{"formula": "Po6Bi5AsSe3", "sg": "Cm", "xc": "DFT (LDA)", "remark": "doubtful: it includes the strain energy of another functional's geometry", "Po2As2Se–Po2Bi2Se mixing energy (R-3m endmembers as reference) [meV/atom]": 13.93}